Calculated properties

A Ga atom (bonded to 4 O; 2.93 Å from the defect) at an O vacancy (charge 0; the missing O was bonded to 3 Ga; nearest metals Ga at 1.5 Å, Ga at 1.7 Å, Ga at 2.9 Å, Ga at 3.0 Å and Zn at 3.5 Å) in amorphous gallium zinc oxide with an atomic Ga:Zn ratio of 5:1 was studied in HSE06 on r2SCAN geometries (remark: such values missed their lab check; a learned potential made the glass), where its NQCC C_Q for Ga-71 equals 9.3 MHz.
Within r2SCAN+rVV10, the reaction HfCl3* + F* + HCl(g) → HfCl4* + HF(g) at a top Hf atom (originally bonded to 6 F) on HfF₄ (1̄11) (cell area 1.78 nm²) (remark: not checked against measurements; a state may be metastable) is found to have a ΔE_uptake of the ligand of 0.86 eV.
Within harmonic transition-state theory on RPBE//rev-vdW-DF2, the reaction Hhfac* → hfac* + H* on Rh(100) (Hhfac: hexafluoroacetylacetone (enol), hfac: hexafluoroacetylacetonate) is found to have a log10 of the forward rate constant in s⁻¹ at 200 °C of 5.5, a log10 of the forward rate constant in s⁻¹ at 300 °C of 7.0, a log10 of the forward rate constant in s⁻¹ at 400 °C of 8.0, a base-10 logarithm of the per-site reverse rate constant in s⁻¹ at 300 °C and unit coverages of 5.0 and a base-10 logarithm of the reactive sticking coefficient at 300 °C of -8.8.
A Zn atom (bonded to 4 O; 2.94 Å from the defect) at an O vacancy (charge +2; the missing O was bonded to 2 In and 2 Zn; nearest metals Zn at 2.4 Å, In at 2.5 Å, Zn at 2.7 Å, In at 2.8 Å and Zn at 2.9 Å) in amorphous indium zinc oxide with an atomic In:Zn ratio of 1:1 was studied in LAK on r2SCAN geometries (remark: such values missed their lab check; a learned potential made the glass; the sign means little, as η is near 1), where its nuclear quadrupole coupling constant C_Q of ⁶⁷Zn equals -22.4 MHz.